When the band of the twist of CH2 bonded to C and O (one mode per cell) at the reacting site after the step O-H* + SiMe3(OEt) → O-SiMe2(OEt)* + CH4 on a-SiO₂ (4.1 OH/nm²) (1.5 nm² cell) is calculated with PBEsol (remark: not checked against measurements; one small patch, and a learned potential made the glass; the product may have lower forms; rough, from few k-points), the IR intensity per cell summed over both in-plane directions is 110 km/mol.